Simulation summary

Crystal	Space group	System	Functional	Cell volume per atom [Å³ per atom]
Cu4AgCo	C2/m	2:2 superlattice	EAM (force field)	13
WTi	Pm-3m	-	r²SCAN	16
CoNbTa	P4/mbm	1:1 superlattice	GGA-PBEsol	15
PbSnIr	P4/nmm	1:1 superlattice	mBEEF	22